DFT results

With HISS, we obtain for Cs2InCrI5Cl (space group I4mm) (remark: not the ground state; doubtful: it includes the strain energy of another functional's geometry) an energy relative to the composition-weighted average of Cs2InCrCl6 and Cs2InCrI6 in their Fm-3m forms of 6.217 meV/atom. Calculations on Cs2InCrI3Cl3 (space group Fmm2) with TPSS (remark: doubtful: it includes the strain energy of another functional's geometry) yield an energy relative to the composition-weighted average of Cs2InCrCl6 and Cs2InCrI6 in their Fm-3m forms of 17.11 meV/atom.